substitutional Zr_Hf defect at the (100) 180° domain wall of Pca2_1 HfO2, tetragonal mode preserved across the wall, polar layers in registry, charge state 0, defect at (0, 0, 0) in the nonpolar parent cell, one defect per 51 Å² of wall by r2SCAN on r2SCAN+rVV10 geometries (remark: not checked against measurements; the fixed cell favours places midway through a step) → defect–domain-wall binding energy (positive = attractive) 0.007 eV